Simulation summary

DFT-HSE06 predicts that ottemannite ditin trisulfide has a computed Eg (direct) of 1.32 eV.